First-principles data

Formula; Symmetry; Theory; Result
trigonal ScAl3Te6; P-31c; r²SCAN+rVV10; volume per atom 38.6 Å3/atom
monoclinic K3Sc10S15; C2/m; r²SCAN; bulk modulus B 49 GPa